Within DFT-r2SCAN, Hf2V2Si3Ge (Pm) is found to have a mean distance from the Hf site to its 7 nearest neighbours of 2.701 Å. Within DFT-PBEsol, monoclinic HfO2 (P21/c) is found to have a mean distance from the Hf site to its 7 nearest neighbours of 2.139 Å.